DFT results

Compound & Space group & Functional & Result \\
\hline
IrSiTe & P2$_{1}$/c, No. 14 & HSE06 & calculated least direct gap 1.75 eV; calculated band gap with spin-orbit coupling 1.51 eV; calculated least direct gap with spin-orbit coupling 1.73 eV \\
RuP$_{3}$ & P$\bar{1}$, No. 2 & GW (G0W0@r2SCAN) & calculated least direct gap 1.62 eV; quasiparticle weight at valence top 0.75; quasiparticle weight at conduction bottom 0.77; calculated band gap with spin-orbit coupling 1.45 eV; calculated least direct gap with spin-orbit coupling 1.61 eV \\
CaTiGeO$_{5}$ & C2/c, No. 15 & r²SCAN & calculated least direct gap 3.34 eV \\
Bi$_{3}$TeCl$_{7}$ & P3m1, No. 156 & HSE06 & calculated least direct gap 3.44 eV; calculated band gap with spin-orbit coupling 2.08 eV; calculated least direct gap with spin-orbit coupling 2.50 eV \\
CsUBr$_{6}$ & R$\bar{3}$m, No. 166 & r2SCAN+U & calculated least direct gap 1.85 eV; calculated band gap with spin-orbit coupling 1.67 eV \\
Cs$_{3}$ScPu$_{2}$Se$_{6}$ & C2/m, No. 12 & HSE06 & calculated least direct gap 2.44 eV \\
RbCeSn2Br8 & P-1 & r2SCAN+U & calculated least direct gap 2.08 eV; calculated band gap with spin-orbit coupling 2.01 eV \\
Ca$_{2}$MgMoN$_{4}$ & Pmn2$_{1}$, No. 31 & HSE06 & calculated least direct gap 3.61 eV; calculated band gap with spin-orbit coupling 3.59 eV \\
CrPS & P2$_{1}$3, No. 198 & HSE06 & calculated least direct gap 2.41 eV \\
Cs3Cd2Br5Cl2 & I4/mmm & r2SCAN+rVV10 & calculated least direct gap 2.61 eV \\
RbYHgS3 & Cmcm & r2SCAN+rVV10 & calculated least direct gap 2.33 eV; calculated band gap with spin-orbit coupling 2.30 eV \\
CsZnPdF6 & Imma & r²SCAN & calculated least direct gap 0.95 eV \\